DFT results

L21 MnCo2Si, Pd_Co center, 1 in 16 | DFT-r2SCAN | lattice constant a: 5.623 Å | mean distance from the doped site to its 8 nearest neighbours: 2.514 Å | change in volume per atom: 2.135 %
NbSn5 in Pmma, neutral Nb-on-Sn antisite (10-fold site), 24-atom cell | DFT-r2SCAN | density of states within about 0.4 eV of the Fermi level: 0.455 states/eV per atom
monoclinic K4InBrCl4 in Cm | DFT-PBEsol | volume: 31.5 Å³ per atom
(110) cubic AgAuPdSn surface in F-43m, 13.8 Å film | r2SCAN+rVV10 (remark: doubtful: the cells may differ in a second way, such as a distortion that only some of them made, so their differences needn't come from the stated change) | surface energy: 1.02 J/m²
Mg2Hg2ZnS5 in Cm, neutral S vacancy (next to 1 Hg, 1 Mg and 2 Zn), 30-atom cell, from the pure elements | DFT (LDA) (remark: doubtful: it includes the strain energy of another functional's geometry) | defect formation energy: 2.82 eV
Mg2GaGe in P21/m, (010) surface, 4.0 Å film | DFT-PBEsol | density of states within about 0.2 eV of the Fermi level: 0.199 states/eV per atom
Ba2BiNbO6 in I4/m, neutral Nb-on-Bi antisite, 40-atom cell | DFT-r2SCAN (remark: doubtful) | largest spin moment on one atom: 0.761 μB
tetragonal W4Ir5Zn in P4/mmm | HSEsol | computed band gap: 0.00 eV
TaNb15 in Cmmm, neutral O interstitial, 32-atom cell, Nb-rich | DFT-r2SCAN | defect formation energy: -4.29 eV
(010) orthorhombic Ti6TaIn5 surface in Cmmm, 13.1 Å film | r2SCAN+D3(BJ) | density of states within about 0.2 eV of the Fermi level: 1.005 states/eV per atom
(100) tetragonal Zr2TiGa2 surface in P4/mbm, 10.5 Å film | DFT-HSE06 | work function: 3.79 eV
WMo2VTe8 in P-6m2, neutral Mo interstitial, 36-atom cell | r2SCAN+rVV10 (remark: doubtful: the moment doesn't fit the electron count, so bands are partly filled on this k-mesh) | computed gap between filled and empty levels: 0.000 eV
monoclinic Ba3Au9Sn2 in C2/m, V_Ba⁰ center (18-fold site), 28-atom cell, from the pure elements | DFT-PBEsol | defect formation energy: 3.79 eV
hexagonal CrMnRh6 in P-6m2, B_i⁰ center, 24-atom cell, from the pure elements | MACE-MPA-0 (machine-learned potential) | defect formation energy: 0.67 eV
Zr4VC2N3 in Imm2, neutral Zr vacancy (site 3 of 4), 30-atom cell, from the pure elements | DFT-PBEsol | defect formation energy: 4.62 eV
(100) tetragonal CaPdAgSi2 surface in I-4m2, 4.2 Å film | DFT-HSE06 (remark: doubtful) | density of states within about 0.2 eV of the Fermi level: 0.280 states/eV per atom
monoclinic Na2LaYTe3S in Pm | DFT-r2SCAN | mean electron mass: 0.52 electron masses
fluorite CaF2, Cd_Ca center, 1 in 16 | DFT-HSE06 | computed widest gap near the Fermi level: 8.352 eV | computed gap between filled and empty levels: 8.352 eV [expt.: undoped CaF2 (Fm-3m): band gap = 12.0 eV (298 K)]
(100) orthorhombic Ti2RuCoSi2 surface in Pmn21, 3.8 Å film | BEEF-vdW | computed band gap: 0.00 eV
NaBiHf2O6 in R3, neutral H interstitial, 40-atom cell | HISS | computed widest gap near the Fermi level: 2.551 eV | computed gap between filled and empty levels: 1.622 eV | net spin moment of the cell: 1 μB | largest spin moment on one atom: 0.237 μB
monoclinic In2Ga2PAs3 in Pm, V_In⁰ center (next to 3 As and 1 P), 32-atom cell, from the pure elements | DFT-HSE06 (remark: doubtful: it includes the strain energy of another functional's geometry) | defect formation energy: 4.20 eV
Ti4Ir3, (10-10) film, about 13 Å thick, with Zr for the outermost Ti | DFT-HSE06 | density of states within about 0.2 eV of the Fermi level: 0.454 states/eV per atom
TiNi2ZnAl4 in I4/mmm, V substituting for Ti, 1 in 4 | DFT (LDA) | density of states within about 0.4 eV of the Fermi level: 0.401 states/eV per atom
monoclinic In4P3As in Pm, Fe_In center (site 1 of 8), 1 in 16 | HISS (remark: doubtful) | computed widest gap near the Fermi level: 0.929 eV
orthorhombic Fe3Ni4Pd in Cmmm | DFT-PBEsol | net moment: 1.38 μB per atom
Mg4Zn3O7 in Imm2, N substituting for O (site 4 of 7), 2.86% N | vdW-DF2 | net spin moment of the cell: 0.999 μB | largest spin moment on one atom: 0.304 μB
(010) monoclinic YScMn2CSi2 surface in Cm, 5.5 Å film | PET-OMat-S (machine-learned potential) | surface energy: 1.95 J/m²
(100) monoclinic PtIn5 surface in P21/m, 4.2 Å film | DFT-r2SCAN | density of states within about 0.4 eV of the Fermi level: 0.591 states/eV per atom
hexagonal Ni2Mo3O8 in P63mc, Sb_Mo center, 1 in 6 | DFT-PBEsol | net spin moment of the cell: 7 μB | largest spin moment on one atom: 1.479 μB
rutile VO2 in P42/mnm, (001) surface, 5.6 Å film | DFT-r2SCAN | density of states within about 0.2 eV of the Fermi level: 0.360 states/eV per atom | spin polarisation near the Fermi level: 100 % | largest spin moment on one atom: 1.085 μB
tetragonal Ga2Sn2Bi in I4/mmm, V_Ga⁰ center, 25-atom cell | mBEEF (remark: doubtful: the cells may differ in a second way, such as a distortion that only some of them made, so their differences needn't come from the stated change) | density of states within about 0.4 eV of the Fermi level: 0.453 states/eV per atom
Cr2Pt6B, (111) film, about 14 Å thick (on the ordered crystal's own axes), with Mo for the outermost Cr | DFT-PBEsol | density of states within about 0.2 eV of the Fermi level: 0.807 states/eV per atom | spin polarisation near the Fermi level: 64.74 % | largest spin moment on one atom: 3.415 μB